{"compound": "H solute at the Σ5(001) twist GB in bcc Mo", "system": "1.01 solute atoms/nm²", "method": "r2SCAN meta-GGA", "remark": "this method missed its lab check", "strongest-binding-site segregation energy, relative to the most stable site in bulk Mo (negative if bound) [eV]": -0.91}